Calculated properties

We ran r²SCAN on rhombohedral BaPdCu₂Ga₄ in R3̄m and found that its Ba 5d partial density of states at the Fermi level per eV per Ba atom is 0.46, its Pd 4d partial density of states at the Fermi level per eV per Pd atom is 0.24, its Cu 3d partial density of states at the Fermi level per eV per Cu atom is 0.098, its Ga 4s partial density of states at the Fermi level per eV per Ga atom is 0.046 and its Ga 4p partial density of states at the Fermi level per eV per Ga atom is 0.37. When monoclinic La₆Ag₂N in P2₁/c is calculated with r²SCAN, the La 5d partial density of states at the Fermi level per eV per La atom is 1.01, the La 4f partial density of states at the Fermi level per eV per La atom is 0.093, the Ag 4d partial density of states at the Fermi level per eV per Ag atom is 0.057 and the N 2p partial density of states at the Fermi level per eV per N atom is 0.095. When cubic HfRh₃ in Pm3̄m is calculated with r²SCAN, the Hf 5d partial density of states at the Fermi level per eV per Hf atom is 0.60 and the Rh 4d partial density of states at the Fermi level per eV per Rh atom is 0.68. When Pd14ZnAl in P4/mmm is calculated with r²SCAN, the Pd 4d partial density of states at the Fermi level per eV per Pd atom is 1.18, the Zn 3d partial density of states at the Fermi level per eV per Zn atom is 0.006 and the Al 3p partial density of states at the Fermi level per eV per Al atom is 0.16. We ran r²SCAN on tetragonal Sc₅PtAg₄ in P4/mmm and found that its Sc 3d partial density of states at the Fermi level per eV per Sc atom is 0.83, its Pt 5d partial density of states at the Fermi level per eV per Pt atom is 0.20 and its Ag 4d partial density of states at the Fermi level per eV per Ag atom is 0.065. We ran r²SCAN on tetragonal BaSr₂Au₄ in I4̄2d and found that its Ba 5d partial density of states at the Fermi level per eV per Ba atom is 0.58, its Sr 4d partial density of states at the Fermi level per eV per Sr atom is 0.43 and its Au 5d partial density of states at the Fermi level per eV per Au atom is 0.024. When rhombohedral Ba₂Ag₅Au₁₂ in R3̄m is calculated with r²SCAN, the Ba 5d partial density of states at the Fermi level per eV per Ba atom is 0.31, the Ag 4d partial density of states at the Fermi level per eV per Ag atom is 0.033 and the Au 5d partial density of states at the Fermi level per eV per Au atom is 0.061. When TbRuB2 in Pnma is calculated with r²SCAN, the Tb 5d partial density of states at the Fermi level per eV per Tb atom is 0.43, the Ru 4d partial density of states at the Fermi level per eV per Ru atom is 1.33 and the B 2p partial density of states at the Fermi level per eV per B atom is 0.33.